DFT results

Q: What does hybrid DFT (HSE06) give for a neutral Cd vacancy (site 2 of 2) in Cd$_{4}$Sn$_{5}$GeO$_{16}$ in P-1 (26-atom cell, from the pure elements)?
A: The formation enthalpy is 5.64 eV.

Q: What does HSE06+D3(BJ) give for Cl substituting for Te in Sr2TeI2 in P-3m1 (1 in 7)?
A: The theoretical max. energy gap near E$_{F}$ is 3.581 eV and the theoretical energy of the lowest unoccupied state relative to the highest occupied state is 0.000 eV.

Q: What does DFT (r2SCAN) give for AgInSeSO8 in Cm?
A: The bulk modulus B$_{0}$ is 41 GPa.

Task: estimate the DFT (PBEsol) result for tetragonal BaNi$_{2}$P$_{4}$.
Answer: average DOS within approximately ±0.4 eV of the Fermi level 0.382 states/eV per atom

Q: What does DFT (PBEsol) give for a (110) slab of Sc$_{5}$ZrIn$_{4}$ in P4/mmm (9.3 Å film)?
A: The WF is 3.73 eV.

Q: What does PET-MAD-S 1.6+D3(BJ) (machine-learned potential) give for SrBiBS$_{4}$ in C2/m (remark: without LO-TO splitting)?
A: The highest optical phonon frequency at Γ is 913 cm⁻¹.

Task: estimate the vdW-DF3-opt2 result for a neutral Li interstitial in CaSnN2 in R-3m (28-atom cell, from the pure elements).
Answer: formation enthalpy 2.86 eV

Q: What does DFT (PBEsol) give for a neutral Rb vacancy in Cs$_{3}$RbHg$_{2}$Sn$_{2}$ in Pm (32-atom cell) (remark: doubtful: the moment doesn't fit the electron count, so bands are partly filled on this k-mesh)?
A: The total spin magnetic moment of the cell is 0.747 μ_B and the largest atomic spin magnetic moment is 0.040 μ_B.

Q: What does DFT (r2SCAN) give for a neutral Hf vacancy in Hf$_{2}$TiPt$_{9}$ in P4/mmm (48-atom cell)?
A: The average DOS within approximately ±0.4 eV of the Fermi level is 0.365 states/eV per atom.

Q: What does DFT (PBEsol) give for a (100) slab of Ti$_{2}$NbAl$_{5}$ in I4/mmm (3.9 Å film)?
A: The WF is 4.25 eV.

Task: estimate the DFT (PBEsol) result for the (110) surface of Hf2MnIr in P4/mmm (11.2 Å film).
Answer: WF 4.32 eV

Task: estimate the hybrid DFT (HSE06) result for Ga substituting for Cd (site 1 of 8) in Cd4S3Se in R3m (1 in 24) (remark: doubtful: the cell, or its vacuum, may be too small for this result).
Answer: theoretical max. energy gap near E$_{F}$ 0.878 eV